monoclinic ordered Sn₀.₅Ge₁.₅SiN₄ [Pm, #6], uniaxial [010] strain of -0.8%; SevenNet-0 (machine-learned potential); elastic strain energy 0.812 meV atom⁻¹; tension-positive uniaxial stress -2.538 GPa
hexagonal lead(II) telluride (PbTe) [P6₃/mmc, #194]; r2SCAN+rVV10; ΔE relative to the B1 phase 43.52 meV atom⁻¹
C15 HfW₂; LDA (remark: doubtful: it includes the strain energy of another functional's geometry); formation energy per atom -0.14 eV atom⁻¹
RbKBrI [P4/mmm], +1.2% biaxial strain in the (001) plane; GW (G0W0 from PBE); calculated electronic band gap 6.19 eV